Calculations on CsCl-type LiAg (averaged over orientations, single crystal with fully diffuse surfaces) with PBEsol + a Boltzmann size-effect model (remark: not checked against measurements; its bulk resistivity comes from a calculation that missed its lab check) yield a resistivity of a 5 nm wide square wire at 295 K of 26.4 μΩ·cm, a resistivity of a 10 nm wide square wire at 295 K of 16.8 μΩ·cm, a resistivity of a 20 nm wide square wire at 295 K of 11.9 μΩ·cm and a resistivity of a 50 nm wide square wire at 295 K of 8.92 μΩ·cm.